First-principles data

crystal & case & method & remark & quadrupole coupling constant C_Q of ¹¹⁵In [MHz] \\
\hline
amorphous InGaZnO4 of low density (5.24 g/cm³) & In atom (bonded to 5 O; 3.31 Å from the defect) at an O vacancy holding one H (charge +1; as H on metal; the missing O was bonded to 2 In and 2 Zn; nearest metals In at 2.2 Å, Zn at 2.3 Å, Zn at 3.2 Å, In at 3.3 Å and Ga at 3.5 Å) & HSE06 on r2SCAN geometries & such values missed their lab check, which had only other elements; a learned potential made the glass; includes a lasting rearrangement of the glass & -335 \\